DFT results

Compound & Space group & Case & Functional & Remark & Result \\
\hline
SiSb2Te4 & R3m & R3m order with 10% unlike pairs & PET-OMAD-S (machine-learned potential) & doubtful: it includes the strain energy of another functional's geometry & E$_{form}$ 0.0 eV atom⁻¹ \\
Ge$_4$SiSn$_5$ & Cm & - & GGA-PBEsol & - & V/N 28 Å3/atom \\
AsLi$_2$S$_4$Tl & I$\bar{4}$2m & (100) biaxial strain, ε = +1.5% & GGA-PBEsol & doubtful & m$_h$* (harmonic average over directions) 0.705 m_e \\
Al$_4$As$_5$Ga & I$\bar{4}$m2 & - & vdW-DF & doubtful: it includes the strain energy of another functional's geometry & E$_{form}$ -0.5 eV atom⁻¹ \\
Pb3SnSe2Te2 & R3m & - & GGA-PBEsol & - & E$_{form}$ -0.4 eV atom⁻¹ \\
PSc$_5$Se$_4$ & I4/m & +1.6% strain along [100], no Poisson relaxation & r2SCAN meta-GGA & - & density of electronic states g(E) within roughly 0.2 eV on either side of the Fermi level 0.463 states/eV per atom; energy relative to the unstrained structure 2.216 meV per atom; longitudinal stress in uniaxial tension (+) or compression (−) 2.281 GPa \\
KO$_6$PbTa$_2$ & Fm$\bar{3}$m & - & MS2 & - & V/N 13 Å3/atom \\
AlCrLa$_2$O$_6$ & P4/mmm & - & GGA-PBEsol & not the ground state & magnetic moment 0.3 μB/atom \\
BaO$_3$P & Fm$\bar{3}$m & - & MACE-MPA-0 (machine-learned potential) & - & frequency of the lowest Γ-point optical mode (negative values denote imaginary frequencies) -538.1 cm-1 \\
Co$_2$Fe$_5$ & C2/m & - & TASK & - & magnetic moment 2.5 μB/atom \\
Mo$_{15}$Se$_{19}$Sn$_2$ & R$\bar{3}$c & - & PET-MAD-S 1.6 (machine-learned potential) & - & frequency of the lowest Γ-point optical mode (negative values denote imaginary frequencies) -51.45 cm-1 \\
AgAlSc$_4$Zn$_2$ & C2/m & R$\bar{3}$m ordering & GGA-PBEsol & - & V/N 19 Å3/atom \\